DFT results

In2Al3N5 (R-3m), +1.2% biaxial strain in the (0001) plane; PET-OMAD-S (machine-learned potential); total energy per atom referenced to zero strain: 4.905 meV/atom; mean in-plane normal stress in the tension-positive convention: 6.473 GPa
Sr2TlAsI2 (P-6m2, hexagonal), (0001) plane strained biaxially by +1.5%; DFT-PBE; V/N: 39.9 A^3/atom
MoSi (P213, cubic), (110) plane strained biaxially by +1.2%; DFT-PBE; DOS near EF (about ±0.2 eV): 0.701 states/eV per atom; total energy per atom referenced to zero strain: 5.213 meV/atom; mean in-plane normal stress in the tension-positive convention: 4.814 GPa
Ni (Fm-3m); DFT-r2SCAN; magnetic moment per atom: 0.71 μB per atom [lab value: saturation moment per atom = 0.615 μB]